## ZrTiHf2O8 (Immm, orthorhombic)
GGA-PBEsol results
remark: doubtful: two programs disagree under PBEsol
mean lattice thermal conductivity at 300 K: 7.533 W/(m K)
mean lattice thermal conductivity at 300 K with a single isotope of each element: 7.560 W/(m K)

## ordered GaP0.8Sb0.2 (I-4, tetragonal)
GFN1-xTB (tight binding) results
lowest optical phonon at the zone centre (negative if imaginary): 74.01 cm⁻¹

## Cu3Au-type MnPt3, +2% biaxial strain in the (111) plane, other dimensions held
LDA (VWN) results
net moment: 1.1 μB/atom
lab value: unstrained MnPt3 (Cu3Au type, Pm-3m): saturation moment per atom = 1.03 μB (77 K)

## InGa3SbAs3 (Amm2, orthorhombic), at 0.5 GPa
r2SCAN meta-GGA results
lowest optical phonon at the zone centre (negative if imaginary): 47.90 cm⁻¹